First-principles data

Crystal & Method & Remark & Thermodynamic threshold energy at 0 K [eV] \\
\hline
gas-phase dissociative electron attachment e⁻ + ZnMe2(NHMe2) → ZnMe(NHMe2)⁻ (as loosely held pieces) + CH3 & B2GP-PLYP-D3(BJ)//ωB97X-D3(BJ) & not checked against measurements & 2.46 \\
the gas-phase dissociative electron attachment e⁻ + As(NMe2) → As + NMe2⁻ & PBE0-D3(BJ)//ωB97X-D3(BJ) & not checked against measurements; a ground state's spin is unsure & 1.80 \\